Calculated properties

amorphous gallium-zinc oxide (1:1 Ga:Zn), Zn atom (bonded to 4 O; to 5 O without the defect; 2.48 Å from the defect) at interstitial H (charge +1; as a hydroxyl; nearest metals Zn at 2.5 Å, Ga at 2.5 Å, Zn at 2.5 Å, Zn at 2.6 Å and Ga at 2.8 Å) by r2SCAN (remark: not checked against measurements; a learned potential made the glass; includes a lasting rearrangement of the glass; without the cell's charged background, about 0.2 eV higher per unit of positive charge; with the core hole its sign may differ) → initial-state Zn 1s binding-energy shift (relative to its element's mean in the defect-free film) 0.27 eV, initial-state Zn 1s binding-energy shift (relative to the same atom without the defect) 0.24 eV
water attack on B(OH)2–OSi(OH)3 with B–O bond rupture in the aqueous phase (molecular model of borosilicate glass), 2 further explicit waters, in pure water, associative path by PBE0-D3(BJ)/SMD//B3LYP-D4 (remark: this method missed its lab check; in ωB97M-V/SMD it lies below a neighboring minimum, so is no barrier from that side) → Gibbs energy of the third transition state relative to the separated reactants (H transfer, 25 °C) 55.9 kJ/mol, Gibbs energy of the fourth transition state relative to the separated reactants (B-O breaks and H transfer, 25 °C) 56.4 kJ/mol
amorphous indium gallium zinc oxide with an atomic ratio of In:Ga:Zn = 2:1:2, O atom (bonded to 1 Ga and 2 Zn; 2.77 Å from the defect) at interstitial H (charge -1; as H on metal; nearest metals Zn at 1.6 Å, Ga at 2.9 Å, In at 3.0 Å, Zn at 3.0 Å and In at 3.5 Å) by LAK on r2SCAN geometries (remark: such values missed their lab check; a learned potential made the glass; usually not the lowest form at this charge) → quadrupole coupling C_Q of ¹⁷O 4.71 MHz
clean NiSi(010) (Pnma setting, b the shortest axis), C atom (bonded to H, C and Co, and to Si of the surface) of intact adsorbed dicobalt hexacarbonyl tert-butylacetylene, coverage 0.44 per nm² by r2SCAN ΔSCF on r2SCAN+rVV10 geometries (remark: its lab check passed, but had no case like this; the thin slab distorts; the surface is metastable, as it has a lower form; partly dissociated, with a bond stretched by over 18%; a bond of the surface opens) → core-level C 1s binding energy (from the Fermi level, calibrated to one measured line) 282.91 eV
Pt (space group Fm-3m), freestanding (111) thin film (t = 1.13 nm), 5 atomic layers, with 7.5 N atoms/nm² adsorbed in an ordered layer on the top face by PBEsol + non-self-consistent spin-orbit coupling → density of states at the Fermi level (per atom of the conductor) 1.53 states/(eV atom)
one Si atom on free-standing graphene with a single C vacancy whose 3 rim atoms are replaced by N, at the transition state for passing through by r2SCAN+rVV10 → net spin moment 1 μB
O vacancy near the o-HfO2(100)/a-Al2O3 interface, 3.9 Å into the amorphous Al2O3 from interface 2, at a site bonded to 3 Al by TASK (remark: one site in one model; shallow levels aren't counted; a nearby site is lower; a lower state of another sort isn't counted; includes a wider rearrangement of the stack; a lower structure may be missing) → stable charge with the Fermi level at the VBM of orthorhombic HfO2 2 e, stable charge with the Fermi level at the CBM of orthorhombic HfO2 0.00 e
a single Mo adatom on Ta(100) by transition-state theory on r2SCAN+rVV10 (remark: this method missed its lab check on barriers) → rate per path of hopping in the easiest direction (25 °C) 2e-10 s⁻¹, rate per path of hopping in the easiest direction (100 °C) 6e-06 s⁻¹, rate per path of hopping in the easiest direction (250 °C) 0.76 s⁻¹, rate per path of hopping in the easiest direction (400 °C) 520 s⁻¹